Calculated properties

With r²SCAN, we obtain for oxygen vacancy near the a-SiO2/a-InGaZnO4 interface (at a depth of 4.1 Å in amorphous SiO2 from interface 1, 2-fold coordinated by Si) (remark: one site in one model; one charge is only metastable; not converged with the cell's size; the same calculation in HSE06 missed its lab check) an E(+2/+1) − E_V, with E_V of amorphous InGaZnO4 of 2.31 eV, an E(+2/0) − E_V, with E_V of amorphous InGaZnO4 of 2.11 eV and an E(+1/0) − E_V, with E_V of amorphous InGaZnO4 of 1.91 eV. With HISS, we obtain for O vacancy with added S near the amorphous Al2O3/amorphous InGaZnO4 interface (in the amorphous InGaZnO4, 2.4 Å away from interface 1) (remark: one site in one model; one charge is only metastable; the glass itself may hold the carrier; includes a wider rearrangement of the stack; the same calculation in HSE06 missed its lab check) an E(+4/+3) − E_V, with E_V of amorphous InGaZnO4 of 3.63 eV.